compound, symmetry, case, theory, remark, result, experimental value
CaMgAl, C2/m, "neutral Al vacancy, 36-atom cell, from the pure elements", vdW-DF-C09, -, formation energy E_f 1.26 eV, -
cubic ordered W0.25Mo0.75, Fm-3m, -, DFT-r2SCAN, -, lattice parameter a 6.308 Å, -
monoclinic SrMn2F6(0 1 0), C2/m, 6.1 Å film, HSEsol, not the ground state, calculated E_gap 4.41 eV, -
MnZn2N3, Cmc21, -, PET-OMat-S (machine-learned potential), not the ground state, volume 11.5 Å³/atom, -
trigonal TiTaN, P3m1, "C replacing N, 1 in 9", r2SCAN+D3(BJ)-ATM, -, "near-Fermi-level density of states (DOS, window half-width ≈ 0.4 eV) 0.277 states/eV per atom", -
Sc2Cr2CSi2, C2/m, -, DFT-PBEsol, -, lowest Γ-point phonon frequency excluding acoustic modes (imaginary reported as negative) 190.1 cm-1, -
Ag2ZnSnS4, I-42m, "V substituting for Sn, 1 in 4", r2SCAN+rVV10, -, cell spin magnetic moment 1 μ_B; highest spin magnetic moment among all atomic sites 1.072 μ_B, -
Ta2C, P-31m, "(10-10) surface, 7.8 Å film", DFT-HSE06, -, calculated E_gap 0.00 eV, "bulk Ta2C (hexagonal): band gap 0 eV (metallic, no gap)"